{"formula": "hexagonal TiWGe", "sg": "P-62m, No. 189", "xc": "GGA-PBEsol", "E_f [eV/atom]": -0.31}
{"formula": "monoclinic GePb3", "sg": "P2/m, No. 10", "xc": "optB88-vdW", "E_f [eV/atom]": 0.10}
{"formula": "WMo3Se5Te3", "sg": "P3m1", "xc": "GGA-PBE", "remark": "doubtful: it includes the strain energy of another functional's geometry", "E_f [eV/atom]": -0.44}
{"formula": "cubic PrFeS3", "sg": "Pm-3m, No. 221", "xc": "r2SCAN meta-GGA", "remark": "doubtful: it includes the strain energy of another functional's geometry", "E_f [eV/atom]": -1.13}
{"formula": "cubic RuGe", "sg": "F-43m, No. 216", "xc": "MACE-MPA-0 (machine-learned potential)", "E_f [eV/atom]": 0.48}
{"formula": "YNi2Si2", "sg": "I4/mmm", "xc": "GGA-PBE", "remark": "doubtful: it includes the strain energy of another functional's geometry", "E_f [eV/atom]": -0.86}
{"formula": "LaYGa2O6", "sg": "R32", "xc": "GGA-PBEsol", "E_f [eV/atom]": -2.79}
{"formula": "monoclinic HfSi5N8", "sg": "Pm, No. 6", "xc": "GGA-PBE", "remark": "doubtful: it includes the strain energy of another functional's geometry", "E_f [eV/atom]": -1.15}
{"formula": "orthorhombic Rb2SrSnIBr5", "sg": "Pmmm, No. 47", "xc": "GGA-PBEsol", "E_f [eV/atom]": -1.61}
{"formula": "CsAsCl4", "sg": "Cmmm", "xc": "GGA-PBEsol", "E_f [eV/atom]": -1.09}
{"formula": "tetragonal MoTaW2", "sg": "P4/mmm, No. 123", "xc": "GGA-PBEsol", "E_f [eV/atom]": -0.08}
{"formula": "trigonal Re4S4Se3Te", "sg": "P3m1, No. 156", "xc": "PBE+D3(BJ)", "E_f [eV/atom]": -0.19}